Simulation summary

According to r2SCAN, intermetallic SrAuAl [P2₁3] has an interband ε2 (3 eV) of 6.4 and an interband ε2 (5 eV) of 3.2.
According to r2SCAN, magnesium iridium indium silicide (Mg₄Ir₂InSi) [P6̄m2] has an interband ε2 (0.5 eV) of 20, an interband ε2 (0.75 eV) of 18, an interband ε2 (1 eV) of 22, an interband ε2 (1.25 eV) of 13, an interband ε2 (1.5 eV) of 14 and an interband ε2 (2 eV) of 15.
According to r2SCAN, yttrium nickel germanide (Y₃NiGe₃) [C2/m] has an interband ε2 (3 eV) of 13 and an interband ε2 (5 eV) of 10.
According to r2SCAN, intermetallic Ti₄FeCo₅ [P4/mmm] has an interband ε2 (0.5 eV) of 46, an interband ε2 (0.75 eV) of 28, an interband ε2 (1 eV) of 16, an interband ε2 (1.25 eV) of 15, an interband ε2 (1.5 eV) of 19 and an interband ε2 (2 eV) of 24.
According to r2SCAN, In [Cmce] has an interband ε2 (3 eV) of 13 and an interband ε2 (5 eV) of 2.5.
At the r2SCAN level, lanthanum cerium silicide (LaCeSi) [I4/mmm] shows an interband ε2 (3 eV) of 12 and an interband ε2 (5 eV) of 7.8.
According to r2SCAN, palladium tin telluride (Pd₁₂Sn₃Te) [P4/mmm] has an interband ε2 (0.5 eV) of 36, an interband ε2 (0.75 eV) of 36, an interband ε2 (1 eV) of 52, an interband ε2 (1.25 eV) of 50, an interband ε2 (1.5 eV) of 42 and an interband ε2 (2 eV) of 33.
According to r2SCAN, YFe2C2 [Fddd] has an interband ε2 (3 eV) of 13 and an interband ε2 (5 eV) of 10.